{"formula": "amorphous SiO₂ surface with 4.1 OH groups per nm²", "case": "band of the antisymmetric Si-O stretch of O bonded to two Si (one mode per cell) at the reacting site after the step O-H* + SiHCl3 → O-SiHCl2* + HCl, lateral cell size 1.5 nm²", "xc": "DFT-PBEsol", "remark": "not checked against measurements; one small patch, and a learned potential made the glass; the product may have lower forms", "infrared intensity (per cell, field normal to the surface) [km/mol]": 240}
{"formula": "Si (001) (2×1 phase, H-capped elsewhere)", "case": "band of the Si-Cl stretch of Cl bonded to Si (mixed with the motion of the slab's own bonds; one mode per cell) at the reacting site before the step Cl* + H* → HCl(g) (with one atom from each of two neighbouring top atoms that aren't dimerised (SiH-Cl and GeH-H); each site atom also has an outer H), lateral cell size 2.4 nm²", "xc": "r2SCAN+rVV10", "remark": "not checked against measurements; this method's intensities are noisy on Si and Ge, and weak ones by twofold or more", "infrared intensity (per cell, field normal to the surface) [km/mol]": 24}
{"formula": "hydroxylated monoclinic HfO₂(1̄11) with terminal and bridging OH densities of 2.3 and 2.3 nm⁻² respectively", "case": "band of the antisymmetric Hf-O stretch of O bonded to three Hf (mixed with the antisymmetric Hf-O stretch of O bonded to two Hf; skeletal bend at Hf bonded to seven O; one mode per cell) at the reacting site before the step (O)2HfCl2* + H2O → (O)2HfCl(OH)* + HCl (earlier: HfCl4 binds at O-H and loses Cl as HCl, then the grafted group loses Cl as HCl to another O-H), lateral cell size 1.3 nm²", "xc": "rev-vdW-DF2", "remark": "not checked against measurements; less sure, as it couples to atoms that were held", "infrared intensity (per cell, field normal to the surface) [km/mol]": 19}